First-principles data

wurtzite GaN (P63mc), Ga on N's site, charge +3, spin 1/2, about Cs symmetry, nucleus: Ga with 4 N at 1.92 to 1.96 Å, 4.63 Å from the atom with the most spin, mean of 2 alike
functional: HSE
remark: this charge is never the stable one
net unpaired spin inside the atomic Voronoi polyhedron: 0.008 electrons
atomic s spin population ρ_s (PAW sphere): 0.001 electrons
p contribution to the site's PAW-sphere spin magnetisation: 0.005 electrons
atomic d spin population ρ_d (PAW sphere): 0.002 electrons

bixbyite In2O3, Co_In, charge +1, spin 1/2, on the In site with 6 O at a mean 2.18 Å, about S6 symmetry, nucleus: Co with 6 O at 1.94 Å, part of the defect and with the most spin
functional: DD-PBE0 on HSE06 geometries
net unpaired spin inside the atomic Voronoi polyhedron: 1.294 electrons

diamond cubic Si (Fd-3m), Pt on Si's site next to interstitial O, charge -1, spin 1/2, about Cs symmetry, nucleus: Si with 4 Si at 2.35 to 2.37 Å, 3.81 Å from the atom with the most spin, mean of 2 alike
functional: DD-PBE0 on HSE06 geometries
remark: sensitive to the k-mesh
net unpaired spin inside the atomic Voronoi polyhedron: 0.041 electrons

GaAs, Ga_As, charge -1, spin 1/2, about C3v symmetry, nucleus: Ga with 1 Ga at 2.39 Å and 3 As at 2.46 to 2.50 Å, 2.39 Å from the atom with the most spin, mean of 3 alike
functional: r²SCAN on HSE06 geometries
net unpaired spin inside the atomic Voronoi polyhedron: 0.020 electrons

monoclinic HfO2, (O_i + Si_Hf) complex, charge +1, spin 1/2, about C1 symmetry, nucleus: O with 1 O at 1.32 Å, 1 Si at 1.83 Å and 1 Hf at 2.68 Å, part of the defect and with the most spin
functional: r²SCAN on HSE06 geometries
net unpaired spin inside the atomic Voronoi polyhedron: 0.483 electrons

β-Si3N4 (P63/m), interstitial Si, charge -1, spin 1/2, about Cs symmetry, nucleus: Si with 4 N at 1.83 to 1.84 Å and 1 Si at 2.28 Å, 2.28 Å from the atom with the most spin
functional: DD-PBE0 on HSE06 geometries
net unpaired spin inside the atomic Voronoi polyhedron: -0.002 electrons

bixbyite Y2O3, H_i, charge 0, spin 1/2, about C3 symmetry, nucleus: Y with 6 O at 2.25 to 2.32 Å, 4.14 Å from the atom with the most spin, mean of 3 alike
functional: HSE
remark: this charge is never the stable one
net unpaired spin inside the atomic Voronoi polyhedron: 0.000 electrons

α-quartz SiO2 (P3221), C on Si's site next to a vacancy of Si, charge -3, spin 1/2, about C1 symmetry, nucleus: Si with 4 O at 1.60 to 1.64 Å, 1.6 Å from the atom with the most spin
functional: DD-PBE0 on HSE06 geometries
remark: HSE06, which gave the structure, may spread the hole too far
net unpaired spin inside the atomic Voronoi polyhedron: 0.003 electrons

Ge, (O_i + Va_Ge) complex, at the measured lattice, charge -1, spin 1/2, about Cs symmetry, nucleus: Ge with 3 Ge at 2.46 to 2.55 Å, 3.19 Å from the atom with the most spin
functional: HSE
remark: probably depends on the cell's size; sensitive to the k-mesh
net unpaired spin inside the atomic Voronoi polyhedron: 0.175 electrons
atomic s spin population ρ_s (PAW sphere): 0.066 electrons
p contribution to the site's PAW-sphere spin magnetisation: 0.059 electrons

3C-SiC, Va_C, 3C polytype, charge +1, spin 1/2, about Cs symmetry, nucleus: Si with 4 C at 1.88 to 1.89 Å, 5.44 Å from the atom with the most spin, mean of 4 alike
functional: PBEsol on HSE06 geometries
remark: not a gapped ground state in this method
net unpaired spin inside the atomic Voronoi polyhedron: 0.008 electrons

sinoite (Si2N2O), (Va_O + N_O) complex, charge 0, spin 1/2, about Cs symmetry, nucleus: Si with 3 N at 1.75 to 1.77 Å, 3.02 Å from the atom with the most spin, mean of 2 alike
functional: PBEsol on HSE06 geometries
net unpaired spin inside the atomic Voronoi polyhedron: -0.001 electrons

rutile TiO2, Fe_Ti, charge +1, spin 3/2, about C2v symmetry, nucleus: Ti with 6 O at 1.92 to 2.02 Å, 2.94 Å from the atom with the most spin, mean of 2 alike
functional: PBEsol on HSE06 geometries
remark: this charge is never the stable one; the ground state is unsure
net unpaired spin inside the atomic Voronoi polyhedron: 0.006 electrons

HfZrO4 (Pc, no. 7), Cu_Hf, polar orthorhombic phase, Hf and Zr in alternate (001) planes, charge 0, spin 3/2, about C1 symmetry, nucleus: Zr with 7 O at 2.03 to 2.29 Å, 3.62 Å from the atom with the most spin
functional: DD-PBE0 on HSE06 geometries
remark: a lower, rearranged state exists
net unpaired spin inside the atomic Voronoi polyhedron: 0.005 electrons

m-ZrO2, Fe_Zr, charge +1, spin 5/2, about C1 symmetry, nucleus: Zr with 7 O at 2.04 to 2.29 Å, 3.15 Å from the atom with the most spin
functional: DD-PBE0 on HSE06 geometries
net unpaired spin inside the atomic Voronoi polyhedron: 0.000 electrons

zincblende SiGe, Cu_Si, an ordered alloy, charge -2, spin 1/2, about Cs symmetry, nucleus: Ge with 1 Cu at 2.32 Å and 3 Si at 2.37 to 2.42 Å, 3.72 Å from the atom with the most spin, mean of 2 alike
functional: r²SCAN on HSE06 geometries
net unpaired spin inside the atomic Voronoi polyhedron: 0.057 electrons

sapphire (Al2O3), Y_Al, charge +1, spin 1/2, about C1 symmetry, nucleus: Y with 8 O at 2.06 to 3.07 Å, part of the defect, 4.19 Å from the atom with the most spin
functional: r²SCAN on HSE06 geometries
net unpaired spin inside the atomic Voronoi polyhedron: 0.007 electrons

rutile SnO2, Va_O, charge +1, spin 1/2, about C2v symmetry, nucleus: Sn with 6 O at 2.05 to 2.12 Å, 3.71 Å from the atom with the most spin
functional: r²SCAN on HSE06 geometries
net unpaired spin inside the atomic Voronoi polyhedron: 0.013 electrons